DFT results

Crystal  System  Functional  Remark  Energy difference between interstitial C and the most stable state of C there [eV]
C diffusion along the coincidence interface of Cu(111) with bcc Ta(110)  near-coincidence match 14:10, rotated through 10.2°, Ta layer strained in plane by 3.1% and -2.7%  DFT-r2SCAN  this method missed its lab check; an idealized interface; may depend on the cell's width; the defect probably lies lower away from the interface  0.00